DFT results

At the rev-vdW-DF2 level, ordered W0.5Mo0.5O3 [#38] shows a formation energy of -2.14 eV per atom.
According to MACE-MPA-0 (machine-learned potential), a two-dimensional crystal of α-tin(II) oxide [#129] (layer count 1) (remark: doubtful: it includes the strain energy of another functional's geometry) has a formation energy of -1.35 eV per atom.
At the PBE level, a two-dimensional crystal of ReMoSe4 [#8] (layer count 1) (remark: doubtful: it includes the strain energy of another functional's geometry) shows a formation energy of -0.39 eV per atom.
According to RPBE+D3, Al10GaInAs12 [#38] (remark: doubtful: it includes the strain energy of another functional's geometry) has a formation energy of -0.45 eV per atom.
At the PBE+D3(BJ) level, a two-dimensional crystal of ordered In0.5Ga0.5Se [#6] (layer count 1) shows a formation energy of -0.45 eV per atom.
According to rev-vdW-DF2, TlAlBr4 [C2/m] has a formation energy of -1.21 eV per atom.
According to SevenNet-0 (machine-learned potential), Si6CSnGe4 [#8] has a formation energy of 0.18 eV per atom.
At the r2SCAN level, orthorhombic tridymite (silicon(IV) oxide) [#20] (remark: doubtful: it includes the strain energy of another functional's geometry) shows a formation energy of -3.05 eV per atom. Experimentally, SiO2 (phase not stated) has a formation enthalpy of -910.9 kJ/mol (298 K).
At the PET-OMat-S (machine-learned potential) level, a two-dimensional crystal of FeOCl-type titanium nitride iodide (layer count 1) (remark: doubtful: it includes the strain energy of another functional's geometry) shows a formation energy of -1.25 eV per atom.
According to MACE-MPA-0 (machine-learned potential), CuCo4Si7 [#215] has a formation energy of -0.38 eV per atom.
According to MACE-MPA-0+D3(BJ) (machine-learned potential), a two-dimensional crystal of Sb2SSeTe [#160] (layer count 1) has a formation energy of -0.16 eV per atom.
According to PBE, 1H-AlCaSi (remark: doubtful: it includes the strain energy of another functional's geometry) has a formation energy of -0.39 eV per atom.
According to PBE+D3(BJ), a two-dimensional crystal of ReMoS3Se [#6] (layer count 1) has a formation energy of -0.52 eV per atom.
At the LDA level, a sheet of VOCl [Pmmn] (1 layer) (remark: doubtful: it includes the strain energy of another functional's geometry) shows a formation energy of -2.01 eV per atom.
At the PBE level, L12 AgAu3 [Pm-3m] shows a formation energy of -0.05 eV per atom.
According to PBE+D3(BJ), ordered W0.5Mo0.5S1.25Te0.75 [#8] has a formation energy of -0.64 eV per atom.